Computed values

- Ca₂MoO₅ (C2), -2.25% biaxial strain in the (001) plane: DFT (PBEsol) strain energy per atom 6.330 meV per atom, average of the two in-plane principal stresses (tension taken as positive) -2.774 GPa
- AgRu (R-3m): DFT (PBEsol) DOS near E_F (about ±0.2 eV) 1.297 states/eV per atom, avg. Fermi velocity v_F 3.725 10⁵ m/s, total energy with respect to the P4/mmm structure -104.9 meV per atom